Simulation summary

When the (211) surface of Ta2WRe (Fm-3m) is calculated with r²SCAN, the work function φ is 4.14 eV.
When CaAs2P (P-1) is calculated with r²SCAN, the magnetization M is 0.00 μ_B/atom.
When the (140) surface of orthorhombic CaZrO3 (Pnma) is calculated with r²SCAN, the γ_surf is 1.44 J/m^2.
When Ir5CoMg2B2 (P4/mbm, #127) is calculated with r²SCAN, the incompressibility is 237 GPa.